compound & system & method & remark & quadrupole coupling C_Q of ¹⁷O [MHz] \\
\hline
amorphous InGaZnO4 (cooled at 270 K/ps) & O atom (bonded to 1 In and 2 Ga; 3.45 Å from the defect) at an O vacancy (charge +2; the missing O was bonded to 2 Ga and 1 Zn; nearest metals Ga at 2.1 Å, Ga at 2.7 Å, Zn at 2.7 Å, Ga at 3.4 Å and Zn at 3.9 Å) & LAK on r2SCAN geometries & such values missed their lab check; a learned potential made the glass & -4.75 \\